HSE06@PBE run on 2H-tin(IV) sulfide, ultrathin sheet, 3 layers finished: theoretical band gap = 2.3 eV; vs measured: SnS2 (P-3m1): band gap = 2.27 eV (monolayer)
PBE+D3(BJ) run on TaWS3Se (space group P3m1), P replacing S (site 1 of 3), 16.7% P finished: density of states within about 0.4 eV of the Fermi level = 0.414 states/eV per atom